crystal  symmetry  system  functional  remark  top optical phonon [cm-1]
LaScO3  P3m1  on the lattice of LaYO3  MACE-MPA-0 (machine-learned potential)  without LO-TO splitting  574
Ge₂SiN₄  Fd3̄m  -2.25% biaxial strain parallel to (001), zero out-of-plane strain  DFT (PBEsol)  without LO-TO splitting  917
BaCa2Zn2CdSn  R3m  -  PET-OMAD-S (machine-learned potential)  without LO-TO splitting  202
Sn₃STe₂  Cm  -  optB88-vdW  without LO-TO splitting  184